Calculated properties

## orthorhombic CaSnO3 (calcium tin oxide) in Pnma, (001) slab, 5.6-Å-thick slab
DFT-PBE results
E_surf: 1.01 J/m²

## MnP-type nickel monosilicide, (001) slab, 8.2-Å-thick slab
DFT (LDA) results
E_surf: 2.21 J/m²

## monoclinic TiTa2Nb2N5 in C2/m, (100) slab, 6.9-Å-thick slab
DFT-PBE results
remark: doubtful: it includes the strain energy of another functional's geometry
E_surf: 1.79 J/m²

## monoclinic NaAgH2F4 in C2/m, (010) slab, 5.3-Å-thick slab
DFT-PBEsol results
E_surf: 0.22 J/m²

## ZrTiN2 in P4/mmm, (110) surface, 8.9 Å film
DFT-PBE results
E_surf: 1.25 J/m²

## θ-Al2O3 in C2/m, (100) surface, 5.8 Å film
DFT-PBE results
E_surf: 0.56 J/m²
observed: Al2O3 (phase not stated): mean surface energy 0.905 J/m² (face)

## orthorhombic Ti3CoPd2Ge3 in Amm2, (110) slab, 5.3-Å-thick slab
DFT-r2SCAN results
remark: doubtful: it includes the strain energy of another functional's geometry
E_surf: 1.94 J/m²

## trigonal GaAlNAs in P3m1, (11-20) slab, 7.0-Å-thick slab
DFT-PBE results
remark: doubtful: it includes the strain energy of another functional's geometry
E_surf: -0.10 J/m²

## Ag in R-3m, (11-20) surface, 7.1 Å film
EAM (force field) results
E_surf: 1.08 J/m²
observed: Ag (Fm-3m): mean surface energy 1.14 J/m²

## delafossite CuRhO2 in R-3m, (10-10) surface, 5.3 Å film
DFT-PBE results
remark: doubtful: it includes the strain energy of another functional's geometry
E_surf: 1.45 J/m²

## rocksalt calcium monotelluride, (110) slab, 6.7-Å-thick slab
LAK results
remark: doubtful: it includes the strain energy of another functional's geometry
E_surf: 0.71 J/m²

## SrPtSi in P213, (001) surface, 13.1 Å film
DFT-PBE results
E_surf: 1.13 J/m²

## Heusler ScCu2In, (110) slab, 6.8-Å-thick slab
DFT-PBE results
E_surf: 1.25 J/m²

## RbAu4In2 in I4/mcm, (101) surface, 9.1 Å film
r²SCAN+SOC results
remark: doubtful: it includes the strain energy of another functional's geometry
E_surf: 0.61 J/m²

## trigonal Te in P3121, (0001) surface, 13.9 Å film
DFT-r2SCAN results
remark: doubtful: it includes the strain energy of another functional's geometry
E_surf: 0.60 J/m²

## FeSi-type osmium monosilicide in P2_13, (001) slab, 4.8-Å-thick slab
DFT-r2SCAN results
E_surf: 2.67 J/m²

## beta-AlGaO3 in C2/m, (100) surface, 17.7 Å film
DFT (LDA) results
remark: doubtful: it includes the strain energy of another functional's geometry
E_surf: 1.15 J/m²

## body-centered cubic molybdenum, (001) slab, 7.8-Å-thick slab
DFT-PBEsol results
E_surf: 3.69 J/m²
observed: Mo (Im-3m): mean surface energy 1.96 J/m² (at melting point)

## orthorhombic ordered Sn0.5Si0.5O2 in Cmmm, (010) slab, 6.4-Å-thick slab
DFT-PBE results
remark: doubtful: it includes the strain energy of another functional's geometry
E_surf: 0.86 J/m²

## rhombohedral ordered In0.2Ga0.8Sb in R3m, (11-20) slab, 6.7-Å-thick slab
DFT-PBE results
E_surf: 0.43 J/m²

## NaCl-type lanthanum monoselenide, (110) slab, 6.4-Å-thick slab
rev-vdW-DF2 results
remark: doubtful: it includes the strain energy of another functional's geometry
E_surf: 1.06 J/m²

## BAlN2 in Pmn21, (010) surface, 5.0 Å film
DFT-PBEsol results
E_surf: 5.61 J/m²

## IrCo2Al in Immm, (010) surface, 8.2 Å film
DFT-PBE results
remark: doubtful: it includes the strain energy of another functional's geometry
E_surf: 1.84 J/m²

## orthorhombic MoCrO4 in Cmmm, (100) slab, 13.0-Å-thick slab
PET-OMat-S (machine-learned potential) results
remark: not the ground state
E_surf: 1.77 J/m²

## C40 NbSi2 in P6222, (0001) surface, 4.4 Å film
DFT-r2SCAN results
E_surf: 2.24 J/m²

## MnP-type zirconium monotelluride, (100) slab, 7.4-Å-thick slab
PET-MAD-S 1.6 (machine-learned potential) results
E_surf: 1.09 J/m²

## wurtzite BP in P63mc, (11-20) surface, 11.2 Å film
DFT-PBE results
E_surf: 1.61 J/m²

## hcp metallic rhodium in P6_3/mmc, (10-11) slab, 6.2-Å-thick slab
DFT-PBEsol results
E_surf: 2.53 J/m²

## tetragonal LaIrGe3 in I4mm, (100) slab, 8.9-Å-thick slab
DFT-PBE results
E_surf: 0.95 J/m²

## monoclinic SnSi3CGe3 in Cm, (010) slab, 3.8-Å-thick slab
PET-OMAD-S (machine-learned potential) results
E_surf: 0.98 J/m²

## BaCl2 in P-62m, (10-10) surface, 20.8 Å film
DFT-PBEsol results
E_surf: 0.29 J/m²

## tetragonal Ca3BN3 in P4/mmm, (110) slab, 5.0-Å-thick slab
DFT-PBEsol results
E_surf: 0.66 J/m²